Simulation summary

Crystal	System	Method	Remark	Result
amorphous In-Ga-Zn-O (In:Ga:Zn = 1:3:2)	O atom (neighbours Ga at 1.83 Å (which has 4 O), Ga at 1.87 Å (4 O), In at 2.30 Å (6 O)), melt-quench model no. 3, without defects	r2SCAN ΔSCF	not checked against measurements; a learned potential made the glass	core-electron binding energy shift ΔCEBE of O 1s from the O mean in the defect-free film 0.08 eV
decomposition of surface-bound CH$_{2}$CO to surface-bound CH$_{2}$C and oxygen adatom on Pt(111)	-	harmonic transition-state theory on RPBE//rev-vdW-DF2	-	base-10 logarithm of the forward reaction rate constant in s⁻¹ at 200 °C -14.4; base-10 logarithm of the forward reaction rate constant in s⁻¹ at 300 °C -9.7; base-10 logarithm of the forward reaction rate constant in s⁻¹ at 400 °C -6.5; log10 of the backward rate constant in site⁻¹ s⁻¹ at 300 °C and unit coverages 0.3; base-10 logarithm of the reactive sticking coefficient at 300 °C -18.2